crystal & symmetry & system & theory & remark & result \\
\hline
IGZO (InGaZnO4) & P2/m & indium vacancy defect (VIn), Ga and Zn ordered in rows, charge 0, spin 1/2, on the In site with 6 O at a mean 2.19 Å, about C1 symmetry, nucleus: Zn with 5 O at 1.92 to 2.22 Å, 2.99 Å from the atom with the most spin & HSE & the state is in doubt; the isotropic part lacks core polarization & isotropic hyperfine coupling constant of ⁶⁷Zn -4.83 MHz; axial hyperfine parameter b(⁶⁷Zn) (where A∥ = a + 2b) 0.48 MHz \\
abstraction TiF4(g) + SiH3(g) → TiF3(g) + SiH3F(g) & - & - & ωB97X-D3(BJ) & - & Ti Hirshfeld charge (first product) 0.78 e; newly formed Si–F bond distance in product 2 1.61 Å; second-product Mayer bond order for the newly created Si–F bond 1.06; Hirshfeld partial charge q(Si) in the second product 0.43 e \\
Pt(MeCp)Me3 adsorbed on hydroxylated anatase TiO2(001), with 4.7 terminal OH per nm² & - & coverage 0.78 per nm², intact & r2SCAN+rVV10 & not checked against measurements; the real surface's reconstruction is left out & Ead (negative values indicate attraction to the surface) -0.77 eV \\
Lu2ReC2 & Pnma & r2SCAN-relaxed structure, b < a < c & r2SCAN+SOC & - & ballistic conductance per unit area across the (001) plane 0.227 ×10¹⁵ S/m²; ballistic conductance per unit area across the (100) plane 0.283 ×10¹⁵ S/m²; ballistic conductance per unit area across the (010) plane 0.301 ×10¹⁵ S/m²; ballistic conductance per unit area across the (110) plane 0.311 ×10¹⁵ S/m²; ballistic conductance per unit area across the (101) plane 0.259 ×10¹⁵ S/m²; ballistic conductance per unit area across the (011) plane 0.310 ×10¹⁵ S/m² \\
wurtzite GaN with Zr on 18.8% of the cation sites and compensating vacancies on 6.25% of the cation sites & - & stress-free, one quasi-random Ga36Zr9N48 cell & LDA & not checked against measurements & cell length a 3.245 Å; c-axis length 5.137 Å \\
AlN & P63mc & I2 stacking fault on (0001), under 2% tensile biaxial strain in the plane & HSE06 on r2SCAN geometries & - & electron potential-energy step across the fault, towards the cation face -0.722 eV \\
the Si vacancy on Ru/Si-terminated CsCl-type RuSi(211) & - & ideal cut & GGA-PBEsol & the same calculation in r2SCAN missed its lab check on pure metals' adatoms; this ideal face wouldn't be stable in equilibrium & energy barrier to migration parallel to [01-1] 1.35 eV; total activation energy of diffusion (E_form + E_mig) in the [01-1] direction, stoichiometric crystal at 300 °C 3.34 eV; Em (⊥ [01-1]) 2.46 eV; total activation energy of diffusion (E_form + E_mig), direction perpendicular to [01-1], stoichiometric crystal at 300 °C 4.45 eV \\
β-gallium oxide & - & phosphorus interstitial (P_i), at the lowest point of the migration energy curve & GGA-PBEsol & not checked against measurements & relaxation volume of the defect with charge +3, electron chemical potential at the VBM 21.5 Å3; Ω_rel for q = +3 with EF at the conduction-band minimum 43.4 Å3 \\
gas-phase dissociation ZnEt(NHtBu) → Zn(NHtBu) + C2H5 & - & - & PBE0-D3(BJ)//ωB97X-D3(BJ) & not checked against measurements & energy required to break the bond at T = 0 K 2.86 eV \\
(Mg, V) co-doped layered hexagonal AlN with 33.3% Mg and 16.7% V on the cation sites, layers held flat & - & zero external stress, random alloy modelled by one Al24Mg16V8N48 SQS & r2SCAN+rVV10 & not checked against measurements & total energy difference with respect to the wurtzite phase 32.0 meV per formula unit \\
gaseous NiOI & - & name: iodooxonickel & binary-encounter-Bethe (BEB) theory on Hartree-Fock orbitals with an ωB97M-V threshold & not checked against measurements; its ionization threshold is unsure; Hartree-Fock's electronic state may differ from DFT's & total ionization cross section at an incident electron energy of 70 eV 9.09 Å²; total ionization cross section at an incident electron energy of 100 eV 8.71 Å²; total ionization cross section at an incident electron energy of 200 eV 7.00 Å²; total ionization cross section at an incident electron energy of 500 eV 4.30 Å²; total ionization cross section at an incident electron energy of 1000 eV 2.69 Å² \\
amorphous HfO2 with 6.7 OH per 100 Å² of surface & - & (cyclopentadienyl)tris(dimethylamido)hafnium adsorbed on a full inhibitor layer of trichloro(propyl)silane (bound by Si(nPr)Cl3 + H* → SiC3H7Cl2* + HCl; 2.5 per nm²), supercell area of 1.19 nm² & r2SCAN+rVV10 & not checked against measurements; one patch of a glass that a learned potential made & molecular E_ads, negative for exothermic adsorption -0.79 eV \\